| Crystal | Space group | Method | Result |
|---|---|---|---|
| tetragonal Ni2AuGa2 | P4/mbm | DFT (r2SCAN) | intraband plasma frequency 5.16 eV; rms electron group velocity at E_F 5.86 ×10⁵ m/s; resistivity–mean free path product (ρλ) 12.3 ×10⁻¹⁶ Ω m²; smallest principal plasma frequency 4.85 eV; maximum Drude plasma frequency 5.72 eV; ρ_0λ along the best axis 7.99 ×10⁻¹⁶ Ω m² |
| orthorhombic rubidium cyanate | Ima2 | DFT (r2SCAN) | n(Rb 4p) per atom summed over filled states 6.0; rubidium 4p band centre (filled states only, valence band top at zero) -8.74 eV; n(C 2p) per atom summed over filled states 1.9; carbon 2p band centre (filled states only, valence band top at zero) -4.11 eV; n(O 2p) per atom summed over filled states 4.7; oxygen 2p band centre (filled states only, valence band top at zero) -3.68 eV |
| trigonal MnCoZn | P3m1 | DFT (r2SCAN) | avg. Bader charge (Mn) 0.37 e; avg. Bader charge (Co) -0.30 e; avg. Bader charge (Zn) -0.07 e |
| monoclinic Cs2TlPaS4 | P2/m | r2SCAN+rVV10 | electron effective mass m* 7.70 m_e |